DFT results

| Crystal | Space group | System | Theory | Remark | Result |
|---|---|---|---|---|---|
| Zr on Mo's site beside a vacancy of Se in free-standing monolayer 2H-MoSe2 | - | - | HSE06 | a lower bound, as the guest's own compounds aren't counted; not checked against measurements | formation energy when neutral (Mo-rich, with Zr from hcp Zr) 0.74 eV; formation energy when neutral (Se-rich, with Zr from hcp Zr) -0.42 eV |
| bare Cu(111) slab | - | C atom (in C5H5Mg; bonded to H, 2 C and Mg; one of 5 alike) of reacted MgCp2 (split into C5H5Mg (on Cu) and C5H5 (on Cu)), coverage 1.14 per nm² | r²SCAN on r²SCAN+rVV10 geometries | other products may be lower; a charge-transfer final state, so the main line may lie higher | Bader charge of C (with the core hole, counting its charge) -1.29 e; adsorbate's gain of Bader electrons with the core hole (which overstates the charge transfer) 0.60 |
| zinc-blende AlP | #216 | W at an interstitial site (Wᵢ) | r²SCAN with HSE06 band edges | a lower state may be missing; such peaks were too low in GaN | emission peak if radiative (hole capture at charge 0) 1.15 eV |
| monoclinic HfO₂ | - | native O interstitial (Oᵢ), charge -1, spin 1/2, about C1 symmetry | PBEsol on HSE06 geometries | this charge is never the stable one | net spin on all the Hf atoms -0.02 electrons; net spin on all the O atoms 1.02 electrons |
| interstitial H near the interface of nitrided SiO2 on 4H-SiC(11-20) | - | 3.8 Å into the 4H-SiC from interface 2, bonded to 1 C + 1 Si at charge +1, bonded to 3 Si at charge -1 | HISS | one site in one model; the same calculation in HSE06 missed its lab check | effective correlation energy U (charge 0) -1.40 eV |
| the gas-phase reaction Zr(NMe2)4(NH2Me) → Zr(NMe2)4 + MeNH2 | - | - | r²SCAN-D4//PBE0-D3(BJ) | not checked against measurements | bond dissociation enthalpy at 298 K 50.2 kJ/mol |
| cubic C | #227 | complex formed by As on a lattice site and a monovacancy (AsC–VC), charge +1, spin 1, about D3d symmetry, nucleus: C with 4 C at 1.51 to 1.56 Å, 1.51 Å from the atom with the most spin, mean of 12 alike | PBEsol on HSE06 geometries | - | isotropic ¹³C hyperfine coupling a -1.50 MHz; axial ¹³C hyperfine coupling b (A∥ = a + 2b) 0.93 MHz; net spin on the atom (in its Voronoi cell) 0.013 electrons |
| beta-Si3N4 | P63/m | interstitial Ti, net spin 2 μB at charge 0 and 1 μB at charge -1, in a metastable form at charge -1 | r²SCAN | one charge is never the lowest (negative U); such values missed their lab check | emission width at 0 K (hole capture at charge -1) 0.51 eV |
| Si(001) with an overlayer of SiO₂ | - | Si atom (bonded to 3 O at 1.61 to 1.63 Å and 1 S at 2.12 Å; bonded to the added S; 3.2 Å into the amorphous SiO2 from the interface) at a Si dangling bond (backed by three O) with added SH (charge 0; 3.3 Å into the amorphous SiO2 from the interface) in a stack | HSE06 | one small model of the interface | intrinsic-atomic-orbital (IAO) charge of Si (ground state) 1.59 e |
| a-InGaZnO₄ at a low density of 4.75 g/cm³ | - | In atom (bonded to 4 O; 3.45 Å from the defect) at interstitial H (charge +1; as a hydroxyl; nearest metals Zn at 2.4 Å, Zn at 2.4 Å, Ga at 2.7 Å, In at 2.9 Å and Zn at 3.4 Å) | r²SCAN | such values missed their lab check, which had only other elements; a learned potential made the glass | quadrupole coupling C_Q of ¹¹⁵In 156 MHz; field-gradient asymmetry η 0.57 |
| amorphous gallium-zinc oxide (1:5 Ga:Zn) | - | Zn atom (with a share of the trapped electrons; neighbours O at 1.88, 1.99 and 2.09 Å; nearest metal Zn at 2.49 Å; 1.83 Å from the defect) at an O vacancy (charge 0; the missing O was bonded to 1 Ga and 3 Zn; nearest metals Zn at 1.3 Å, Zn at 1.6 Å, Zn at 1.8 Å, Ga at 2.3 Å and Zn at 3.3 Å) | HSE06 ΔSCF on r²SCAN geometries | not checked against measurements; a learned potential made the glass | core-level Zn 2p binding-energy shift (relative to its element's mean in the defect-free film) -0.32 eV |
| gaseous CH2ClI | - | name: chloroiodomethane | ωB97M-V//ωB97X-D3(BJ) | - | I 5p share of the extra electron's orbital in the fragmented anion 99 %; root-mean-square radius of the extra electron's orbital in the fragmented anion 1.6 Å |
| an extra Mg atom in amorphous Al2O3 | - | charge +2, mean over cells | r²SCAN+rVV10 on r²SCAN geometries | not checked against measurements; a learned potential made the glass; a lower path may be missing | barrier to migrate 10 Å from its lowest site 2.89 eV |
| amorphous indium-gallium oxide (3:1 In:Ga) | - | In atom (bonded to 5 O; 3.76 Å from the defect) at an O vacancy holding one H (charge +1; as H on metal; the missing O was bonded to 3 In and 1 Ga; nearest metals In at 2.0 Å, In at 2.2 Å, In at 2.3 Å, Ga at 2.9 Å and In at 3.7 Å) | HSE06 on r²SCAN geometries | such values missed their lab check, which had only other elements; a learned potential made the glass | quadrupole coupling C_Q of ¹¹⁵In 364 MHz |
| fluorine-passivated wurtzite ZnO(101̄0) with 11.9 fluorine atoms per nm² | - | reaction ZnCl* + F* + SiCl4(g) → ZnCl2* + SiFCl3(g) at a top Zn atom (originally bonded to 4 F and 1 O), 1.34 nm² cell | RPBE//r²SCAN+rVV10 | not checked against measurements; a state may be metastable; the surface is metastable, as it has a lower form | reaction energy of the ligand's uptake -0.76 eV |
| O vacancy near the interface of SiO₂ on polar GaN surfaces | - | 6.1 Å into the amorphous SiO2 from interface 1, the Ga face, (0001), of GaN against SiO2, total charge 0, reaction: Si-Si + H2O → Si-OH + H-Si | r²SCAN + harmonic transition-state theory | one path at one site in one model; may include a change elsewhere in the stack; only H's modes are counted, with one too many at the saddle; no tunnelling; not checked against measurements | kinetic isotope effect on the forward rate, hydrogen over deuterium (at 125 °C) 1.5; kinetic isotope effect on the forward rate, hydrogen over deuterium (at 400 °C) 1.2; kinetic isotope effect on the reverse rate, hydrogen over deuterium (at 125 °C) 0.7; kinetic isotope effect on the reverse rate, hydrogen over deuterium (at 400 °C) 0.8 |
| MoSi₂(110) surface step SiCl₃F(a) → SiCl₂F(a) + Cl(a) (tetragonal phase, Mo/Si-terminated) | - | - | RPBE//rev-vdW-DF2 | the saddle has no imaginary mode on a rigid slab; the barrier may be too low, as DFT didn't follow the whole path | activation barrier from the adsorbed reactant 0.38 eV; energy of the transition state relative to the gas-phase reactant -0.01 eV |
| cubic Nb | #229 | Zn solute–vacancy exchange jump into a neighboring Nb site, 2.86 Å jump with fractional vector 0.5, 0.5, 0.5 | PBEsol | not checked against measurements | energy barrier 0.72 eV |
| alpha-quartz SiO₂ | #154 | complex formed by a Sn substitutional on Si and a vacancy on the O sublattice (SnSi–VO), charge +1, spin 1/2, about C1 symmetry, nucleus: Sn with 3 O at 1.93 to 1.95 Å, part of the defect and with the most spin | r²SCAN on HSE06 geometries | this charge is never the stable one; the isotropic part lacks core polarization | isotropic ¹¹⁹Sn hyperfine coupling a -13605 MHz; axial ¹¹⁹Sn hyperfine coupling b (A∥ = a + 2b) -343 MHz |
| Ru(0001), with a quarter layer of O in hcp hollows (2×2) | - | reaction TiCl4 → TiCl3* + Cl* (dissociative adsorption), 1.01 nm² cell | r²SCAN+rVV10 | the saddle may be that of another motion | zero-point correction to the activation barrier (from the adsorbed state) 0.00 eV; zero-point correction to the transition-state energy (relative to the separated reactants) 0.01 eV |
| the gas-phase silylation Ni(CH2CHCH2)Cp + Si2H6 → Ni(SiH3)Cp + SiH3CH2CHCH2 | - | - | PBE0-D3(BJ)//ωB97X-D3(BJ) | not checked against measurements | activation enthalpy at 298 K (from separated reactants, triplet path) 76.7 kJ/mol |
| amorphous oxide with a metal composition of In:Ga:Zn = 1:3:2 | - | O atom (bonded to 1 In, 1 Ga and 1 Zn; 2.75 Å from the defect) at interstitial H (charge -1; as a hydroxyl; nearest metals Zn at 2.2 Å, Ga at 2.5 Å, Ga at 2.7 Å, In at 2.8 Å and Ga at 3.0 Å) | r²SCAN | such values missed their lab check; a learned potential made the glass; it may ionize in a larger cell; metals trap two of the electrons, and in HSE06 such forms are almost never as stable as charge +1; includes a lasting rearrangement of the glass | quadrupole coupling C_Q of ¹⁷O 4.94 MHz; field-gradient asymmetry η 0.62 |
| aqueous cleavage of the Si-H bond of Si(BH3⁻)(SiH3)(OH)-H (a cluster model of silicon with boron) by water | - | 3 further explicit waters, in pure water, an alternative to the lowest path found, dissociative path | r²SCAN-D4/SMD//B3LYP-D4 | this method missed its lab check; rough, as a constrained structure stands in for a saddle | Gibbs energy barrier at 25 °C (largest rise from the reactants or any minimum reached first) 123.8 kJ/mol |
| tetragonal Pt₃Sb | #139 | r2SCAN structure | r²SCAN + Boltzmann transport with a constant mean free path | this method missed its lab check; so anisotropic that a polycrystal's value can lie far from the mean | ordinary weak-field Hall coefficient at 295 K (negative if electron-like) (field along a) 17.9 ×10⁻¹⁰ m³/C; ordinary weak-field Hall coefficient at 295 K (negative if electron-like) (field along c) 9.32 ×10⁻¹⁰ m³/C; ordinary weak-field Hall coefficient at 295 K (negative if electron-like) (averaged over directions) 15.0 ×10⁻¹⁰ m³/C |
| the gas-phase dissociation Ge(OH)(dmap) → Ge(dmap) + OH | - | dmap: 1-dimethylamino-2-propoxo | PBE0-D3(BJ)//ωB97X-D3(BJ) | not checked against measurements | bond dissociation energy at 0 K 4.23 eV |
| cubic In₂O₃ | - | N substitutional on O (NO), charge +2, C1 symmetry, local vibrational mode: the only one, mainly a stretch of O-N | RPBE at r²SCAN's lattice | its lab check passed, but had no case like this | harmonic wavenumber 933 cm-1 |
| diamond cubic Si | - | complex formed by Te on a lattice site and O at an interstitial site (Te_{Si}–Oᵢ), charge +2, C1 but nearly Cs symmetry, local vibrational mode: the highest of 2, an asymmetric Si-O-Si stretch | HSE06 at r²SCAN's lattice | - | harmonic wavenumber (64-site cell, one k-point) 1140 cm-1 |
| Si0.5Ge0.5(100)-(2×1), with one H on each dimer atom | - | etch step (*Si)Si(OH)3 + H2O(g) → *SiH + Si(OH)4(g) (H2O breaking the last Si-Si back bond; once the site has reacted with 2 H2O), at the Si that starts bonded to O at 1.63, O at 1.64, O at 1.65 and Si at 2.36 Å, whose 2.36 Å bond breaks, 1.22 nm² cell | r²SCAN+rVV10 | its k-points omit Γ, so the gap may be too wide; one random arrangement of the alloy | calculated gap of the thin slab with its surface states (before the step) 1.79 eV; calculated gap of the thin slab with its surface states (at the transition state) 1.45 eV |
| otherwise H-terminated 4H-SiC(0001) with bilayer steps | - | reaction SiHCl3(g) → SiCl3* + H* (dissociative adsorption; SiCl3 goes to the C atom and H to the Si atom) at an atom of a step's edge and the lower terrace's nearest (bare C and bare Si), 2.62 nm² cell | transition-state theory on RPBE//r²SCAN+rVV10 | r2SCAN+rVV10 missed its lab check on barriers | log10 of the rate of crossing the barrier in s⁻¹ (from the gas at 1 Torr, per free site, 1100 °C) -1.7; log10 of the rate of crossing the barrier in s⁻¹ (from the gas at 1 Torr, per free site, 1350 °C) -1.1; log10 of the rate of crossing the barrier in s⁻¹ (from the gas at 1 Torr, per free site, 1600 °C) -0.7 |
| Cu + Pt system (two neutral atoms in free space) | - | lowest electronic state found, classical scattering by the repulsive part of the potential, Cu striking Pt at rest, by laboratory energy | scalar-relativistic r²SCAN | not checked against measurements | nuclear stopping cross section (at 133 eV) 214 eV Å²; nuclear stopping cross section (at 398 eV) 418 eV Å²; nuclear stopping cross section (at 1326 eV) 801 eV Å²; nuclear stopping cross section (at 3977 eV) 1360 eV Å² |
| Al₂MgO₄ spinel | #227 | B substitutional on O (BO) | r²SCAN with HSE06 band edges | an unsure finite-size correction; such peaks were too low in GaN | emission peak if radiative (hole capture at charge +2) 2.23 eV |
| MgO | Fm-3m | interstitial B, charge +3, no free-carrier scattering, 1e20 defects/cm³ | HSE06 (partly with r²SCAN force constants) + T-matrix and Boltzmann transport | the same calculation in r2SCAN missed its lab check on dopants that give free carriers; the defect's scattering is probably a little low | lattice thermal conductivity at 300 K (with only the defect's force-constant change, as if it had no mass) 36.4 W/(m K) |